Task: estimate the r2SCAN+rVV10 result for the reaction O-InEt2* + O3 → O-InEt(OOOEt)* (oxidant's insertion; following O-H* + InEt3 → O-InEt2* + C2H6; the grafted In is bonded to one O and one OH of the surface) on silanol-terminated SiO2(101) in the α-cristobalite structure, α_OH = 4.9 OH/nm² (single silanols only) (1.63 nm² simulation cell).
Answer: In-O bond length of the newly formed bond in the product 2.12 Å and C-O bond length of the newly formed bond in the product 1.43 Å